Within DFT-r2SCAN, tetragonal Pt5Cu4Ga (space group #123) is found to have an average Bader volume of Pt of 17.2 Å^3, an average Bader volume of Cu of 10.1 Å^3 and an average Bader volume of Ga of 9.8 Å^3.